formula & space group & system & method & mean atomic volume [A^3/atom] \\
\hline
Bi3AsSe2S & Cm & at 8 GPa & PBE+D3(BJ) & 22.5 \\
ordered Ba$_{0.5}$Sr$_{0.5}$O & R$\bar{3}$m, No. 166 & - & GGA-PBEsol & 18.9 \\
Li5Ni2O2F5 & I4/mmm & - & PBE+U & 8.8 \\
ordered NiAs$_{0.5}$Sb$_{0.5}$ & P$\bar{6}$m2, No. 187 & pressurized to 8 GPa & SevenNet-l3i5 (machine-learned potential) & 15.2 \\